First-principles data

Task: estimate the r²SCAN result for Na4GeS4 [P-421c].
Answer: VB1–VB2 splitting 0.00 eV

Task: estimate the r²SCAN result for CdRuTeO6 [P-31c].
Answer: average Bader volume of Cd 14.6 Å3, average Bader volume of Ru 10.8 Å3, average Bader volume of Te 9.0 Å3 and average Bader volume of O 13.0 Å3

Task: estimate the r²SCAN result for MnNi4Al [C2/m].
Answer: E_f -0.29 eV/atom

Task: estimate the r²SCAN result for RaOsF6 [R-3m].
Answer: volume per atom 15.6 Å³ per atom

Q: What does r²SCAN give for LiEu3SiO4Cl3 [Pmna]?
A: The me* is 0.50 m_0.

Q: What does r2SCAN+rVV10 give for Hf3SbS8 [R-3m]?
A: The elastic shear modulus is 21.3 GPa, the E-modulus is 53.6 GPa, the Poisson's ratio is 0.26, the ρ_calc is 5.44 g/cc, the bulk modulus (K) is 27.1 GPa and the A^U is 8.3.

Q: What does r²SCAN give for Nb3Ga2C [P4_132]?
A: The E_f is -0.52 eV/atom.

Q: What does r²SCAN give for Ba2AmZrO6 [P4/mmm]?
A: The me* is 2.10 m_0.